Computed values

crystal; space group; system; method; remark; result
nickel monoaluminide; Pm3̄m; pure shear stress on the (123) plane in the [111̄] direction; DFT-PBEsol; the same calculation in r2SCAN missed its lab check; ideal shear strength (first peak of the true stress) 11.6 GPa
(0001)-oriented α-Al₂O₃ with a hydroxylated surface (15.3 bridging OH sites/nm²); -; "gain peak (mostly the O-H stretch of weakly hydrogen-bonded OH bonded to two Al; the lower in wavenumber of 2 such) in the infrared difference spectrum (after less before, reacting groups only, field normal to the surface, 20 cm-1 line width) of the step O-H* + MoOCl4 → O-MoOCl3* + HCl, supercell cross-section 1.4 nm²"; r2SCAN+rVV10; "such values missed their lab check in r2SCAN+rVV10; the product may have lower forms"; harmonic wavenumber 3588 cm-1
Si₃N₄ (amorphous, surface NH₂: 4.3 nm⁻², surface NH: 4.3 nm⁻²); -; etch step (*N)3SiF + H2O(g) → (*N)2SiF(OH) + *NH (H2O breaking the Si-N back bond), 1.16 nm² slab cell, reaction at the Si with starting bonds of 1.61 Å to F and 1.74, 1.74 and 1.75 Å to N, of which the 1.74 Å one is cleaved; transition-state theory on rev-vdW-DF2//r2SCAN+rVV10; "r2SCAN+rVV10 missed its lab check on barriers; a lower path may exist; its edge-sharing tetrahedra may be unusually reactive; one patch of a glass that a learned potential made; one site of one small amorphous model; the surface is metastable, as it has a lower form"; "log10 of the rate of crossing the barrier in s⁻¹ (from the gas at 1 Torr, per free site, 25 °C) -23.2; log10 of the rate of crossing the barrier in s⁻¹ (from the gas at 1 Torr, per free site, 250 °C) -12.4; log10 of the rate of crossing the barrier in s⁻¹ (from the gas at 1 Torr, per free site, 600 °C) -6.5; log10 of the rate constant of crossing the barrier in s⁻¹ (from the adsorbed state, 25 °C) -22.0; log10 of the rate constant of crossing the barrier in s⁻¹ (from the adsorbed state, 250 °C) -7.6; log10 of the rate constant of crossing the barrier in s⁻¹ (from the adsorbed state, 600 °C) 0.1"
a-In-Zn-O (cation ratio In:Zn = 2:1); -; "O atom (bonded to 4 In; 2.70 Å from the defect) at interstitial H (charge -1; as H on metal; nearest metals In at 1.8 Å, In at 1.9 Å, Zn at 2.9 Å, In at 3.0 Å and Zn at 3.4 Å)"; DFT-r2SCAN; "such values missed their lab check; a learned potential made the glass; usually not the lowest form at this charge"; "quadrupole coupling C_Q of ¹⁷O 0.38 MHz; field-gradient asymmetry η 0.78"
beta-gallia; C2/m; Pt_Ga, octahedral Ga site, +1 charge state, free-carrier scattering neglected, defect concentration 1×10²⁰ cm⁻³, directionally averaged; r2SCAN + T-matrix and Boltzmann transport; "this method missed its lab check on dopants that give free carriers; the defect's scattering is probably a little low; probably a little high, from the phonon mesh"; "reduction of the lattice thermal conductivity at 300 K 11 %; added thermal resistivity at 300 K 6.9 m K/kW"
gas-phase dissociative electron attachment e⁻ + SiH(OEt)3 → Si(OEt)3⁻ + H; -; -; r2SCAN-D4//ωB97X-D3(BJ); not checked against measurements; thermochemical threshold energy at 0 K 2.63 eV
cell of 8 TiO₂ units in the α-PbO₂ structure with 1 Ti exchanged for Sr and 2 O for F; -; most stable configuration found, fully relaxed cell, P1 symmetry; r2SCAN+rVV10; "not checked against measurements; the α-PbO2-type cell is partly reconstructed; the α-PbO2-type cell's phonons weren't tested"; "mean bond length of Ti 1.906 Å; effective coordination number of Ti 4.9; mean bond length of Sr 2.484 Å; effective coordination number of Sr 6.8"
gas-phase dissociative attachment (e + IrH(PF₃) → PF₃ + IrH⁻); -; -; PBE0-D3(BJ)//ωB97X-D3(BJ); "not checked against measurements; includes a large, rough spin-orbit shift"; thermochemical threshold energy at 0 K 1.11 eV
Pd₂BaP₂; P4/mmm; r2SCAN lattice parameters and atomic positions; LAK; -; "ballistic conductance per area (across the (001) plane) 0.241 ×10¹⁵ S/m²; ballistic conductance per area (across the (100) plane) 0.329 ×10¹⁵ S/m²; ballistic conductance per area (across the (110) plane) 0.400 ×10¹⁵ S/m²; ballistic conductance per area (across the (101) plane) 0.329 ×10¹⁵ S/m²; ballistic conductance per area (across the (111) plane) 0.375 ×10¹⁵ S/m²"
amorphous InGaZnO₄ cooled from the melt at 270 K/ps; -; "O atom (bonded to 3 Ga; 3.95 Å from the defect) at interstitial H (charge -1; as H on metal; nearest metals Ga at 1.6 Å, Zn at 3.0 Å, In at 3.0 Å, Zn at 3.1 Å and Ga at 3.2 Å)"; HSE06 on r2SCAN geometries; "such values missed their lab check; a learned potential made the glass; usually not the lowest form at this charge; includes a lasting rearrangement of the glass"; quadrupole coupling C_Q of ¹⁷O -4.46 MHz
WSi2; -; step along [1-10] on the (110) surface, C11b structure, unreconstructed, one layer high, from the vicinal (2 2 -1) surface with terraces 15.6 Å wide, third lowest-energy edge termination in PBEsol at midway chemical potentials, whose least coordinated atom is W with 5 neighbours, with 1 fewer Si atom per period than the crystal and its terraces would have, mean over the Si atoms with 8 neighbours within 3.13 Å; DFT-PBEsol; -; "outward displacement from the bulk site (normal to the vicinal surface) 0.03 Å; mean change in its bond lengths from the bulk 0.3 %"
a-Ga-Zn-O (cation ratio Ga:Zn = 2:1); -; O atom (bonded to 3 Ga at 1.86 to 1.92 Å), melt-quench model no. 2, without defects; HSE06 on r2SCAN geometries; "such values missed their lab check; a learned potential made the glass"; quadrupole coupling C_Q of ¹⁷O 5.38 MHz
Sc-doped monoclinic Hf₀.₅Zr₀.₅O₂ (P21/c) with Sc on 6.25% of cation sites and charge-compensating vacancies on 1.56% of O sites; -; in-plane lattice fixed to the polar phase's (111) plane at +1% biaxial strain, most stable orientation of this phase, one Hf₁₅Zr₁₅Sc₂O₆₃ special quasirandom structure; r2SCAN+rVV10; -; "volume per cation site 33.10 Å³; mean in-plane stress (positive if tensile) -5.4 GPa"
4H-carborundum; -; W_Si, 4H polytype, charge 0, spin 1, on the quasi-cubic site of Si, about C3v symmetry, nucleus: C with 3 Si at 1.87 to 1.88 Å and 1 W at 2.07 Å, 2.07 Å from the atom with the most spin; r2SCAN on HSE06 geometries; in a test radical the isotropic part was over 25% off the all-electron value; "isotropic ¹³C hyperfine coupling a -10.9 MHz; axial ¹³C hyperfine coupling b (A∥ = a + 2b) -0.17 MHz"
W/o-Hf₀.₅Zr₀.₅O₂/W stack in short circuit ((001)-oriented Pca2_1 film, (110)-oriented metal); -; 6-cation-layer monodomain ordered-alloy film, abrupt interfaces, body-centered cubic tungsten strained to match, cubic fluorite as the polarization reference; PBEsol on r2SCAN+rVV10 geometries; "the same calculation in r2SCAN+rVV10 missed its lab check; the film is so thin that its interfaces distort its middle; includes any change in the interface's bonding"; change in the electron barrier on polarization switching (pointing away from the electrode minus toward it) -0.22 eV
Ru(0001) with adsorbed CCHCH(C)O; -; -; rev-vdW-DF2; this method missed its lab check; formation energy (against CH4(g), H2O(g) and H2(g)) 4.49 eV